| compound | case | method | remark | thermodynamic charge-state transition energy (0/-1) measured from the valence band top of amorphous Si$_{3}$N$_{4}$ [eV] | thermodynamic transition level (0/-1), energy below the conduction band minimum of amorphous Si$_{3}$N$_{4}$ [eV] | thermodynamic charge-state transition energy (0/-1) measured from the valence band top of amorphous SiO$_{2}$ [eV] | thermodynamic transition level (0/-1), energy below the conduction band minimum of amorphous SiO$_{2}$ [eV] |
|---|---|---|---|---|---|---|---|
| interstitial-type Cl defect near the boundary of a SiO$_{2}$ layer on Si$_{3}$N$_{4}$ | 2.5 Å into the amorphous SiO2 from interface 2, bonded to 1 N at charge +1, bonded to 1 Si at charge -1 | hybrid DFT (HSE06) | one site in one model; this method missed its lab check | 1.22 | 3.23 | 3.56 | 3.91 |